{"compound": "calcium-doped wurtzite ZnO (8.33% of cation sites)", "system": "(0001) film at +3% biaxial strain, one quasi-random Zn44Ca4O48 cell", "method": "r2SCAN+rVV10", "mean bond distance of Ca to its bonded neighbours [angstrom]": 2.241}